Calculated properties

1. reaction Ru(PF3)5(g) + 5 (CH3)3CNH2(g) → Ru(s) + 5 CH3CCH(g) + 5 HCN(g) + 5 PH3(g) + 15 HF(g): rev-vdW-DF2 (remark: this method missed its lab check, putting depositions too far uphill) electronic energy of reaction 36.53 eV, reaction free energy ΔG(T = 200 °C, pi = 1 bar for each gas) 15.66 eV, reaction free energy ΔG(T = 300 °C, pi = 1 bar for each gas) 11.93 eV, reaction free energy ΔG(T = 400 °C, pi = 1 bar for each gas) 8.21 eV
2. Ru in place of one Co atom 4.1 Å below the Al/Co-terminated CoAl(110) surface: BEEF-vdW on rescaled rev-vdW-DF2 geometries (remark: the same calculation in rev-vdW-DF2 missed its lab check on pure metals) E_f(Ru_Co) vs. solid Ru and FM bulk Co -0.16 eV